## La3Al4Si2 (C2/m)
DFT-r2SCAN results
hyperbolic spectral bandwidth Δ(ħω): 0.00 eV
mean ε2 over 800–2500 nm (interband only, no Drude term): 25

## C12H20BPSi (P2_1, No. 4)
DFT-HSE06 results
calculated Eg^dir: 5.19 eV
calculated band gap including spin-orbit coupling: 5.19 eV